Calculated properties

| Formula | Space group | System | Functional | Remark | Result | experimental value |
|---|---|---|---|---|---|---|
| hexagonal TiNi3Ge2 | P6_3/mmc, No. 194 | - | GGA-PBEsol | - | electronic density of states near the Fermi level (within about 0.4 eV) 0.705 states/eV per atom | - |
| tetragonal Hf8NiAu3 | P4/mmm, No. 123 | - | r²SCAN | - | electronic density of states near the Fermi level (within about 0.4 eV) 0.499 states/eV per atom | - |
| monoclinic SrCaAgMg | P2_1/m, No. 11 | - | r²SCAN | - | electronic density of states near the Fermi level (within about 0.4 eV) 0.665 states/eV per atom; ΔE vs. Pm order -26.79 meV atom⁻¹ | - |
| HfPb | Cmcm | - | r²SCAN | - | electronic density of states near the Fermi level (within about 0.4 eV) 0.440 states/eV per atom; highest zone-center phonon frequency of the computed cell 154.7 cm^-1 | - |
| hexagonal TaWMo2Se8 | P-6m2, No. 187 | under biaxial strain of -3% in the (0001) plane | r²SCAN+rVV10 | - | electronic density of states near the Fermi level (within about 0.4 eV) 0.229 states/eV per atom; strain energy per atom 28.88 meV atom⁻¹; mean in-plane stress (negative in compression) -7.552 GPa | - |
| PbSi6C3Ge4 | Cm | - | MS1 | - | electronic density of states near the Fermi level (within about 0.4 eV) 0.167 states/eV per atom | - |
| orthorhombic HfCuSn | Pnma, No. 62 | - | rSCAN | - | electronic density of states near the Fermi level (within about 0.4 eV) 0.377 states/eV per atom | - |
| trigonal AgAuCu3In | P-3m1, No. 164 | P-3m1 atomic arrangement with 100% mixed pairs | OFR2 | - | electronic density of states near the Fermi level (within about 0.4 eV) 0.301 states/eV per atom | - |
| tetragonal Ba6Bi3N2 | I4/mmm, No. 139 | +2% axial strain in the [110] direction | r²SCAN | - | electronic density of states near the Fermi level (within about 0.4 eV) 1.190 states/eV per atom; strain energy per atom 2.074 meV atom⁻¹; uniaxial stress σ (positive in tension) 0.745 GPa | - |
| cubic Cu6ZnO8 | Fm-3m, No. 225 | -1.5% axial strain in the [111] direction | r²SCAN | - | electronic density of states near the Fermi level (within about 0.4 eV) 0.457 states/eV per atom; strain energy per atom 0.886 meV atom⁻¹; uniaxial stress σ (positive in tension) -1.267 GPa | - |
| monoclinic Ti4MnSe8 | C2/m, No. 12 | - | GGA-PBEsol | - | electronic density of states near the Fermi level (within about 0.4 eV) 0.515 states/eV per atom; near-EF spin polarization -7.55 %; largest atomic spin magnetic moment 3.322 μB | - |
| VMo2Mn6Si3 | C2/m | - | HISS | - | electronic density of states near the Fermi level (within about 0.4 eV) 0.587 states/eV per atom | - |
| Pb2SnSi3C6 | P1 | - | HSE | - | electronic density of states near the Fermi level (within about 0.4 eV) 0.036 states/eV per atom | - |
| Sc2Fe2Ge3 | Cmcm | - | HSE | - | electronic density of states near the Fermi level (within about 0.4 eV) 0.307 states/eV per atom; near-EF spin polarization -37.44 %; largest atomic spin magnetic moment 3.014 μB | - |
| tetragonal Cr4MgGa | P4/nmm, No. 129 | cell parameters taken from Cr4AlGa | r²SCAN | doubtful: the cells may be in different spin or electronic states, so their differences needn't come from the stated change | electronic density of states near the Fermi level (within about 0.4 eV) 0.360 states/eV per atom; G_VRH 118.0 GPa; Young's modulus E in the Hill approximation 293.2 GPa; C11 350.0 GPa; C12 135.9 GPa; C13 123.2 GPa | - |
| monoclinic ZrV3Co4Ge4 | Pm, No. 6 | - | GGA-PBEsol | - | electronic density of states near the Fermi level (within about 0.4 eV) 0.874 states/eV per atom | - |
| monoclinic Sc5S6 | C2/m, No. 12 | - | r²SCAN | - | electronic density of states near the Fermi level (within about 0.4 eV) 0.408 states/eV per atom | - |
| triclinic Sc2W2BC2 | P1, No. 1 | +1.6% biaxial strain in (001), no Poisson relaxation | r²SCAN | - | electronic density of states near the Fermi level (within about 0.4 eV) 0.414 states/eV per atom; mean in-plane stress (negative in compression) 6.789 GPa | - |
| Mn2FeCo4Ni5 | Pmm2 | - | GGA-PBEsol | - | electronic density of states near the Fermi level (within about 0.4 eV) 1.250 states/eV per atom; near-EF spin polarization 5.31 %; largest atomic spin magnetic moment 2.768 μB | - |
| ScNi3Ga2 | P63/mmc | - | r²SCAN | - | electronic density of states near the Fermi level (within about 0.4 eV) 0.465 states/eV per atom | - |
| trigonal In4Al2N3Sb3 | P3m1, No. 156 | - | SCAN | - | electronic density of states near the Fermi level (within about 0.4 eV) 0.339 states/eV per atom | - |
| AlB2-type MnB2 | P6/mmm | +3.38% shear strain between [1-100] and [0001] | DFT-LDA | - | electronic density of states near the Fermi level (within about 0.4 eV) 0.298 states/eV per atom; largest atomic spin magnetic moment 2.166 μB | unstrained MnB2 (P6/mmm): ordered moment = 2.6 μB (for Mn, 77 K) |
| trigonal VMo4S4Se6 | P3m1, No. 156 | cell parameters taken from VSn4S4Se6 | DFT-LDA | - | electronic density of states near the Fermi level (within about 0.4 eV) 1.147 states/eV per atom; near-EF spin polarization 17.33 %; largest atomic spin magnetic moment 1.462 μB | - |
| TaRe3S4Te4 | Pm | - | r²SCAN+D3(BJ) | - | electronic density of states near the Fermi level (within about 0.4 eV) 0.200 states/eV per atom | - |
| tetragonal UFeGa5 | I4/mmm, No. 139 | - | PBEsol+SOC | - | electronic density of states near the Fermi level (within about 0.4 eV) 0.951 states/eV per atom; largest atomic spin magnetic moment 1.183 μB; largest magnitude of the atomic orbital moment μL 1.344 μB | - |
| TlSe-type InGaSe2 | - | initial symmetry P4/ncc | DFT-LDA | - | electronic density of states near the Fermi level (within about 0.4 eV) 0.152 states/eV per atom | - |
| orthorhombic FeCoNi6B4 | Amm2, No. 38 | 12 GPa | optB88-vdW | - | electronic density of states near the Fermi level (within about 0.4 eV) 0.736 states/eV per atom; near-EF spin polarization -15.72 %; largest atomic spin magnetic moment 1.830 μB | - |
| MnFe2SiGe | Pm | - | r²SCAN | - | electronic density of states near the Fermi level (within about 0.4 eV) 0.592 states/eV per atom; near-EF spin polarization -30.36 %; largest atomic spin magnetic moment 3.406 μB; ΔE vs. P2/m order -0.424 meV atom⁻¹ | - |
| Mg5Ag6In | Immm | - | HSE | - | electronic density of states near the Fermi level (within about 0.4 eV) 0.234 states/eV per atom | - |
| tetragonal In4B2Sb3As3 | P-4m2, No. 115 | - | GGA-PBEsol | - | electronic density of states near the Fermi level (within about 0.4 eV) 0.173 states/eV per atom; G_VRH 24.41 GPa; Young's modulus E in the Hill approximation 64.64 GPa; C11 90.05 GPa; C12 44.94 GPa; C13 48.11 GPa | - |
| orthorhombic Co5Ga6 | Immm, No. 71 | - | MS-PBEl | doubtful: the average over energy may be far from the value at the Fermi level itself, and can even change the other way | electronic density of states near the Fermi level (within about 0.4 eV) 0.450 states/eV per atom | - |
| trigonal NbW3SSe7 | P3m1, No. 156 | 3 GPa | GFN1-xTB (tight binding) | - | electronic density of states near the Fermi level (within about 0.4 eV) 0.338 states/eV per atom | - |